First-principles data

When monoclinic Hf0.5Zr0.5O2, space group P21/c, doped with calcium (3.12% of cation sites) and containing 1.56% compensating oxygen vacancies (clamped to the polar phase's (111) plane at +3% biaxial strain, in its own lowest orientation, one quasi-random Zr16Hf15CaO63 cell) is calculated with r2SCAN+rVV10 (remark: not checked against measurements), the energy relative to the polar Pca21 film is -41.5 meV per formula unit.
We ran r2SCAN+rVV10 on antipolar orthorhombic Pbca Hf0.5Zr0.5O2 with a titanium cation fraction of 6.25% (clamped to the polar phase's (111) plane at -3% biaxial strain, in its own lowest orientation, one quasi-random Hf15Zr15Ti2O64 cell) (remark: not checked against measurements) and found that its energy relative to the polar Pca21 film is -27.8 meV per formula unit.
We ran GGA-PBEsol on antipolar orthorhombic Pbca ZrO2 with a titanium cation fraction of 6.25% (clamped to the polar phase's (001) plane at +1% biaxial strain, in its own lowest orientation, one quasi-random Zr30Ti2O64 cell) (remark: not checked against measurements) and found that its energy relative to the polar Pca21 film is -7.8 meV per formula unit.
When t-phase Hf0.5Zr0.5O2 (P42/nmc) with 6.25% Gd (cation-site basis) and 1.56% compensating O vacancies (O-site basis) (clamped to the polar phase's (001) plane at -2% biaxial strain, in its own lowest orientation, one quasi-random Hf15Zr15Gd2O63 cell) is calculated with r2SCAN+rVV10 (remark: this method missed its lab check), the energy relative to the polar Pca21 film is 8.2 meV per formula unit.
We ran GGA-PBEsol on t-phase Hf0.5Zr0.5O2 (P42/nmc) with 6.25% Ga (cation-site basis) and 1.56% compensating O vacancies (O-site basis) (clamped to the polar phase's (111) plane at +2% biaxial strain, in its own lowest orientation, one quasi-random Hf15Zr15Ga2O63 cell) (remark: the same calculation in r2SCAN+rVV10 missed its lab check; the tetragonal cell is distorted, and is tetragonal only on average) and found that its energy relative to the polar Pca21 film is 4.3 meV per formula unit.
We ran HSE06 on r2SCAN+rVV10 geometries on tetragonal HfO2 (P42/nmc) (clamped to the polar phase's (101) plane at +2% biaxial strain, in its own lowest orientation) (remark: the same calculation in r2SCAN+rVV10 missed its lab check; the tetragonal cell is distorted, and is tetragonal only on average) and found that its energy relative to the polar Pca21 film is 58.4 meV per formula unit.
When tetragonal (P42/nmc) ZrO2 with Sr on 3.12% of the cation sites and compensating vacancies on 1.56% of the O sites (clamped to the polar phase's (111) plane at -3% biaxial strain, in its own lowest orientation, one quasi-random Zr31SrO63 cell) is calculated with GGA-PBEsol (remark: the same calculation in r2SCAN+rVV10 missed its lab check; the tetragonal cell is distorted, and is tetragonal only on average), the energy relative to the polar Pca21 film is -47.9 meV per formula unit.
When monoclinic HfO2, space group P21/c, doped with calcium (3.12% of cation sites) and containing 1.56% compensating oxygen vacancies (clamped to the polar phase's (001) plane at +2% biaxial strain, in its own lowest orientation, one quasi-random Hf31CaO63 cell) is calculated with r2SCAN+rVV10 (remark: not checked against measurements), the energy relative to the polar Pca21 film is -70.1 meV per formula unit.